rev-vdW-DF2 predicts that solid Co(tBu-dad)2 (molecular crystal, space group P212121, 4 formula units per primitive cell) has a mean Co-N bond length of 1.887 Å, a shortest H···H contact between neighboring molecules of 2.22 Å, a shortest intermolecular d(C···H) of 2.81 Å and a shortest C···C contact between neighboring molecules of 3.74 Å.